Computed values

When the calcium–nitrogen complex (Ca(Hf)–N(O)) in monoclinic HfO2 [P21/c, #14] (charge 0, spin 1/2, on the O site with 3 Hf at a mean 2.08 Å, about C1 symmetry, nucleus: Hf with 6 O at 2.05 to 2.25 Å and 1 N at 2.40 Å, 2.4 Å from the atom with the most spin) is calculated with PBEsol on HSE06 geometries (remark: the isotropic part lacks core polarization), the isotropic ¹⁷⁷Hf hyperfine coupling a is -9.04 MHz and the axial ¹⁷⁷Hf hyperfine coupling b (A∥ = a + 2b) is 1.52 MHz.